First-principles data

vdW-DF2 gives CuPb2P3 [Imm2] a calculated energy gap of 0.0 eV.
r²SCAN+SOC predicts that MgScCu3Ag [R3m] has a calculated energy gap of 0.0 eV.